Computed values

When the H interstitial at the SiO2/Si0.5Ge0.5(001) interface (Si0.5Ge0.5 strained to Si) (5.4 Å deep in the amorphous SiO2 measured from interface #1, number of bonds: 1 to O for charge +1 e, 1 to Si for charge -1 e) is calculated with hybrid DFT (HSE06) (remark: one site in one model; its depth differs with its charge; this method missed its lab check), the effective U for charge state 0 is -1.05 eV.
When a Zn-for-Al substitution adjacent to a Ca-for-Al substitution (Zn_{Al}–Ca_{Al}) in wurtzite AlN (space group P63mc, No. 186) (charge +1, spin 3/2, about Cs symmetry, nucleus: Zn with 4 N at 1.97 to 2.07 Å, part of the defect, 3.96 Å from the atom with the most spin) is calculated with PBEsol on HSE06 geometries (remark: a state with opposed spins is lower; the ground state is unsure; the isotropic part lacks core polarization), the ⁶⁷Zn isotropic hyperfine interaction A_iso is -6.98 MHz and the Zn-67 anisotropic HFCC A_dip (A∥ = A_iso + 2A_dip) is 2.37 MHz.